Simulation summary

Compound	Symmetry	System	Theory	Remark	Result
Al3PAsSb	Cm	-	GGA-PBEsol	-	softest optical mode frequency at q = 0 (negative if unstable) 72.92 cm^-1
InGaSe2	-	sheet, +0.75% biaxial strain in its plane	LAK	doubtful	ionization potential (IP) 6.2 eV
tetragonal SrAl2ZrO6	I-42m	-	MACE-MPA-0+D3(BJ) (machine-learned potential)	without LO-TO splitting	ω_max(Γ) 754 cm^-1
Ba3V2MoO9	P1	-	PBE+U	-	formation enthalpy -2.8 eV atom⁻¹